Computed values

1. amorphous InGaZnO₄ with a low mass density of 4.75 g cm⁻³, O atom (neighbours Ga at 1.88 Å (which has 4 O), Ga at 2.03 Å (5 O), In at 2.22 Å (5 O), In at 2.27 Å (5 O)), quenched structure 3, no defects, broadening of 1 eV, energy axis shifted so the ZnO peak matches experiment: LAK with a full core hole on r2SCAN geometries (remark: not checked against measurements; a learned potential made the glass) peak cross-section of the O K-edge absorption (1st of 5 peaks) 0.89 Mb, peak cross-section of the O K-edge absorption (2nd of 5 peaks) 0.91 Mb, peak cross-section of the O K-edge absorption (3rd of 5 peaks) 0.74 Mb, peak cross-section of the O K-edge absorption (4th of 5 peaks) 0.68 Mb, peak cross-section of the O K-edge absorption (5th of 5 peaks) 0.44 Mb